Calculated properties

* O-deficient site (V_O) with added H close to the a-HfO2/a-SiO2 interface, d_int = 2.0 Å (in a-HfO2, from interface #1): HSE06 hybrid DFT (remark: one site in one model; this method missed its lab check) isotropic 177Hf hyperfine parameter at the most spin-polarized atom in charge state 0 272.4 MHz